{"formula": "SiGe (F-43m) with Sb replacing 1.56% of the Ge atoms (3.7×10²⁰ cm⁻³)", "case": "ordered alloy, periodic dopants in charge state q = 0, undoped lattice parameters from r2SCAN, w/o SOC", "xc": "TASK on r2SCAN geometries", "remark": "not checked against measurements", "L-valley offset from the conduction band edge in the undoped material [eV]": 0.541, "Δ(E_L − E_c) of the L conduction valley on doping [eV]": 0.007}
{"formula": "SiGe (F-43m) with N on 6.25% of the Ge sites (1.5×10²¹ cm⁻³)", "case": "ordered alloy, periodic array of neutral dopants, at the undoped r2SCAN lattice, site symmetry 3m, no spin-orbit coupling", "xc": "TASK on r2SCAN geometries", "remark": "not checked against measurements; another form is close in energy, and other methods may prefer it", "L-valley offset from the conduction band edge in the undoped material [eV]": 0.541}
{"formula": "F-43m phase of SiGe with Sn-for-Ge substitution at 6.25% of the Ge positions (doping level 1.5×10²¹ cm⁻³)", "case": "ordered alloy, periodic dopants in charge state q = 0, undoped lattice parameters from r2SCAN, w/o SOC", "xc": "HSE06 on r2SCAN geometries", "remark": "not checked against measurements", "L-valley offset from the conduction band edge in the undoped material [eV]": 0.426, "Δ(E_L − E_c) of the L conduction valley on doping [eV]": 0.053}
{"formula": "GaAs (F-43m) with O replacing 1.56% of the As atoms (3.4×10²⁰ cm⁻³)", "case": "periodic neutral impurities, r2SCAN lattice of the undoped host, spin-orbit coupling neglected", "xc": "LAK on r2SCAN geometries", "remark": "not checked against measurements", "L-valley offset from the conduction band edge in the undoped material [eV]": 0.271}
{"formula": "SiGe (F-43m) with B replacing 3.12% of the Ge atoms (7.3×10²⁰ cm⁻³)", "case": "ordered alloy, periodic dopants in charge state q = 0, undoped lattice parameters from r2SCAN, w/o SOC", "xc": "HSE06 on r2SCAN geometries", "remark": "not checked against measurements", "L-valley offset from the conduction band edge in the undoped material [eV]": 0.427, "Δ(E_L − E_c) of the L conduction valley on doping [eV]": -0.013}
{"formula": "SiGe (F-43m) with Ga replacing 3.12% of the Ge atoms (7.3×10²⁰ cm⁻³)", "case": "ordered alloy, periodic dopants in charge state q = 0, undoped lattice parameters from r2SCAN, w/o SOC", "xc": "LAK on r2SCAN geometries", "remark": "not checked against measurements", "L-valley offset from the conduction band edge in the undoped material [eV]": 0.451, "Δ(E_L − E_c) of the L conduction valley on doping [eV]": 0.012}
{"formula": "SiGe (F-43m) with N replacing 3.12% of the Ge atoms (7.3×10²⁰ cm⁻³)", "case": "neutral dopants periodically arranged in the ordered alloy, cell fixed to the undoped r2SCAN one, site point group 3m, spin-orbit interaction omitted", "xc": "TASK on r2SCAN geometries", "remark": "not checked against measurements", "L-valley offset from the conduction band edge in the undoped material [eV]": 0.541}
{"formula": "GaAs (F-43m) with C on 3.12% of the As sites (6.9×10²⁰ cm⁻³)", "case": "periodic array of neutral dopants, at the undoped r2SCAN lattice, no spin-orbit coupling", "xc": "HSE06 on r2SCAN geometries", "remark": "not checked against measurements", "L-valley offset from the conduction band edge in the undoped material [eV]": 0.411, "Δ(E_L − E_c) of the L conduction valley on doping [eV]": 0.148}
{"formula": "GaAs (F-43m) with Ge replacing 1.56% of the As atoms (3.4×10²⁰ cm⁻³)", "case": "periodic neutral impurities, r2SCAN lattice of the undoped host, spin-orbit coupling neglected", "xc": "TASK on r2SCAN geometries", "remark": "not checked against measurements", "L-valley offset from the conduction band edge in the undoped material [eV]": 0.338, "Δ(E_L − E_c) of the L conduction valley on doping [eV]": -0.008}
{"formula": "SiGe (F-43m) with B on 1.56% of the Ge sites (3.7×10²⁰ cm⁻³)", "case": "ordered alloy, periodic array of neutral dopants, at the undoped r2SCAN lattice, no spin-orbit coupling", "xc": "TASK on r2SCAN geometries", "remark": "not checked against measurements", "L-valley offset from the conduction band edge in the undoped material [eV]": 0.541, "Δ(E_L − E_c) of the L conduction valley on doping [eV]": -0.012}
{"formula": "SiGe (F-43m) with In replacing 0.926% of the Si atoms (2.2×10²⁰ cm⁻³)", "case": "ordered alloy, periodic dopants in charge state q = 0, undoped lattice parameters from r2SCAN, w/o SOC", "xc": "TASK on r2SCAN geometries", "remark": "not checked against measurements", "L-valley offset from the conduction band edge in the undoped material [eV]": 0.541, "Δ(E_L − E_c) of the L conduction valley on doping [eV]": 0.001}
{"formula": "GaAs (F-43m) with Ge replacing 3.12% of the As atoms (6.9×10²⁰ cm⁻³)", "case": "periodic neutral impurities, r2SCAN lattice of the undoped host, spin-orbit coupling neglected", "xc": "TASK on r2SCAN geometries", "remark": "not checked against measurements", "L-valley offset from the conduction band edge in the undoped material [eV]": 0.337, "Δ(E_L − E_c) of the L conduction valley on doping [eV]": -0.009}
{"formula": "GaAs (F-43m) with N replacing 1.56% of the As atoms (3.4×10²⁰ cm⁻³)", "case": "periodic neutral impurities, r2SCAN lattice of the undoped host, spin-orbit coupling neglected", "xc": "r2SCAN meta-GGA", "remark": "not checked against measurements", "L-valley offset from the conduction band edge in the undoped material [eV]": 0.410, "Δ(E_L − E_c) of the L conduction valley on doping [eV]": 0.397}
{"formula": "GaAs (F-43m) with O replacing 3.12% of the As atoms (6.9×10²⁰ cm⁻³)", "case": "periodic neutral impurities, r2SCAN lattice of the undoped host, spin-orbit coupling neglected", "xc": "TASK on r2SCAN geometries", "remark": "not checked against measurements; its carriers are neither clearly free nor bound", "L-valley offset from the conduction band edge in the undoped material [eV]": 0.337}
{"formula": "SiGe (F-43m) with Bi replacing 0.926% of the Si atoms (2.2×10²⁰ cm⁻³)", "case": "ordered alloy, periodic dopants in charge state q = 0, undoped lattice parameters from r2SCAN, w/o SOC", "xc": "r2SCAN meta-GGA", "remark": "not checked against measurements", "L-valley offset from the conduction band edge in the undoped material [eV]": 0.421, "Δ(E_L − E_c) of the L conduction valley on doping [eV]": 0.017}
{"formula": "F-43m phase of GaAs with Al-for-Ga substitution at 6.25% of the Ga positions (doping level 1.4×10²¹ cm⁻³)", "case": "periodic neutral impurities, r2SCAN lattice of the undoped host, spin-orbit coupling neglected", "xc": "HSE06 on r2SCAN geometries", "remark": "not checked against measurements", "L-valley offset from the conduction band edge in the undoped material [eV]": 0.414, "Δ(E_L − E_c) of the L conduction valley on doping [eV]": -0.030}
{"formula": "SiGe (F-43m) with C on 3.12% of the Si sites (7.3×10²⁰ cm⁻³)", "case": "ordered alloy, periodic array of neutral dopants, at the undoped r2SCAN lattice, no spin-orbit coupling", "xc": "r2SCAN meta-GGA", "remark": "not checked against measurements", "L-valley offset from the conduction band edge in the undoped material [eV]": 0.421, "Δ(E_L − E_c) of the L conduction valley on doping [eV]": -0.062}
{"formula": "SiGe (F-43m) with In on 3.7% of the Ge sites (8.7×10²⁰ cm⁻³)", "case": "ordered alloy, periodic array of neutral dopants, at the undoped r2SCAN lattice, no spin-orbit coupling", "xc": "HSE06 on r2SCAN geometries", "remark": "not checked against measurements", "L-valley offset from the conduction band edge in the undoped material [eV]": 0.430, "Δ(E_L − E_c) of the L conduction valley on doping [eV]": 0.006}
{"formula": "GaAs (F-43m) with Cd replacing 1.56% of the Ga atoms (3.4×10²⁰ cm⁻³)", "case": "periodic neutral impurities, r2SCAN lattice of the undoped host, spin-orbit coupling neglected", "xc": "LAK on r2SCAN geometries", "remark": "not checked against measurements", "L-valley offset from the conduction band edge in the undoped material [eV]": 0.271, "Δ(E_L − E_c) of the L conduction valley on doping [eV]": 0.004}
{"formula": "GaAs (F-43m) with Ge replacing 1.56% of the Ga atoms (3.4×10²⁰ cm⁻³)", "case": "periodic neutral impurities, r2SCAN lattice of the undoped host, spin-orbit coupling neglected", "xc": "r2SCAN meta-GGA", "remark": "not checked against measurements", "L-valley offset from the conduction band edge in the undoped material [eV]": 0.410, "Δ(E_L − E_c) of the L conduction valley on doping [eV]": 0.081}
{"formula": "SiGe (F-43m) with Ga replacing 1.56% of the Ge atoms (3.7×10²⁰ cm⁻³)", "case": "ordered alloy, periodic dopants in charge state q = 0, undoped lattice parameters from r2SCAN, w/o SOC", "xc": "LAK on r2SCAN geometries", "remark": "not checked against measurements", "L-valley offset from the conduction band edge in the undoped material [eV]": 0.451, "Δ(E_L − E_c) of the L conduction valley on doping [eV]": -0.002}
{"formula": "GaAs (F-43m) with Te replacing 1.56% of the As atoms (3.4×10²⁰ cm⁻³)", "case": "periodic neutral impurities, r2SCAN lattice of the undoped host, spin-orbit coupling neglected", "xc": "TASK on r2SCAN geometries", "remark": "not checked against measurements", "L-valley offset from the conduction band edge in the undoped material [eV]": 0.338, "Δ(E_L − E_c) of the L conduction valley on doping [eV]": -0.013}
{"formula": "SiGe (F-43m) with B replacing 0.926% of the Si atoms (2.2×10²⁰ cm⁻³)", "case": "ordered alloy, periodic dopants in charge state q = 0, undoped lattice parameters from r2SCAN, w/o SOC", "xc": "TASK on r2SCAN geometries", "remark": "not checked against measurements", "L-valley offset from the conduction band edge in the undoped material [eV]": 0.541, "Δ(E_L − E_c) of the L conduction valley on doping [eV]": -0.011}
{"formula": "SiGe (F-43m) with Sb replacing 0.926% of the Si atoms (2.2×10²⁰ cm⁻³)", "case": "ordered alloy, periodic dopants in charge state q = 0, undoped lattice parameters from r2SCAN, w/o SOC", "xc": "LAK on r2SCAN geometries", "remark": "not checked against measurements", "L-valley offset from the conduction band edge in the undoped material [eV]": 0.451, "Δ(E_L − E_c) of the L conduction valley on doping [eV]": 0.009}
{"formula": "F-43m phase of SiGe with Bi-for-Ge substitution at 6.25% of the Ge positions (doping level 1.5×10²¹ cm⁻³)", "case": "ordered alloy, periodic dopants in charge state q = 0, undoped lattice parameters from r2SCAN, w/o SOC", "xc": "HSE06 on r2SCAN geometries", "remark": "not checked against measurements", "L-valley offset from the conduction band edge in the undoped material [eV]": 0.426, "Δ(E_L − E_c) of the L conduction valley on doping [eV]": 0.072}
{"formula": "SiGe (F-43m) with Sb replacing 0.926% of the Ge atoms (2.2×10²⁰ cm⁻³)", "case": "ordered alloy, periodic dopants in charge state q = 0, undoped lattice parameters from r2SCAN, w/o SOC", "xc": "r2SCAN meta-GGA", "remark": "not checked against measurements", "L-valley offset from the conduction band edge in the undoped material [eV]": 0.421, "Δ(E_L − E_c) of the L conduction valley on doping [eV]": 0.009}
{"formula": "GaAs (F-43m) with Sn replacing 3.7% of the Ga atoms (8.1×10²⁰ cm⁻³)", "case": "periodic neutral impurities, r2SCAN lattice of the undoped host, spin-orbit coupling neglected", "xc": "LAK on r2SCAN geometries", "remark": "not checked against measurements", "L-valley offset from the conduction band edge in the undoped material [eV]": 0.272, "Δ(E_L − E_c) of the L conduction valley on doping [eV]": 0.008}
{"formula": "SiGe (F-43m) with P on 6.25% of the Si sites (1.5×10²¹ cm⁻³)", "case": "ordered alloy, periodic array of neutral dopants, at the undoped r2SCAN lattice, no spin-orbit coupling", "xc": "LAK on r2SCAN geometries", "remark": "not checked against measurements", "L-valley offset from the conduction band edge in the undoped material [eV]": 0.450, "Δ(E_L − E_c) of the L conduction valley on doping [eV]": -0.050}
{"formula": "F-43m phase of SiGe with Tl-for-Ge substitution at 6.25% of the Ge positions (doping level 1.5×10²¹ cm⁻³)", "case": "ordered alloy, periodic dopants in charge state q = 0, undoped lattice parameters from r2SCAN, w/o SOC", "xc": "r2SCAN meta-GGA", "remark": "not checked against measurements", "L-valley offset from the conduction band edge in the undoped material [eV]": 0.421, "Δ(E_L − E_c) of the L conduction valley on doping [eV]": 0.038}
{"formula": "SiGe (F-43m) with N replacing 3.7% of the Si atoms (8.7×10²⁰ cm⁻³)", "case": "ordered alloy, periodic dopants in charge state q = 0, undoped lattice parameters from r2SCAN, w/o SOC", "xc": "LAK on r2SCAN geometries", "remark": "not checked against measurements", "L-valley offset from the conduction band edge in the undoped material [eV]": 0.451, "Δ(E_L − E_c) of the L conduction valley on doping [eV]": 0.110}
{"formula": "GaAs (F-43m) with C replacing 3.7% of the Ga atoms (8.1×10²⁰ cm⁻³)", "case": "periodic neutral impurities, r2SCAN lattice of the undoped host, spin-orbit coupling neglected", "xc": "TASK on r2SCAN geometries", "remark": "not checked against measurements", "L-valley offset from the conduction band edge in the undoped material [eV]": 0.337}
{"formula": "GaAs (F-43m) with Si on 3.7% of the As sites (8.1×10²⁰ cm⁻³)", "case": "periodic array of neutral dopants, at the undoped r2SCAN lattice, no spin-orbit coupling", "xc": "HSE06 on r2SCAN geometries", "remark": "not checked against measurements", "L-valley offset from the conduction band edge in the undoped material [eV]": 0.405, "Δ(E_L − E_c) of the L conduction valley on doping [eV]": -0.028}